DFT results

TaMo7Ge4Si12 [P4/mmm] was studied in r2SCAN, where its elastic shear modulus equals 162 GPa and its Young modulus equals 381 GPa.